{"compound": "Ta3W2Co", "space_group": "P4/mmm", "method": "DFT-HSE06", "computed bandgap [eV]": 0.00}